At the r2SCAN+rVV10 level, a nickel-for-iron substitution in FeH$_2$O$_5$P (C2/c) (1 in 4) (remark: not the ground state; doubtful: the cell isn't fully relaxed) shows a net spin magnetization integrated over the cell of 16 μ_B and a largest local spin magnetic moment μ$_{spin}$ of 4.068 μ_B.